Simulation summary

(0001) face of beta-Si3N4 carrying 6.0 NH2 sites and 6.0 NH sites per nm², band of the scissor of NH2 bonded to two Si (one mode per cell) at the reacting site before the step N-MoF5* + N2H4 → N-MoF4(NHNH2)* + HF (earlier: MoF6 binds at N-H and loses F as HF; one surface proton had also moved), 1.5 nm² cell / PBEsol (remark: not checked against measurements) / IR intensity per cell from the dynamic dipole normal to the surface 11 km/mol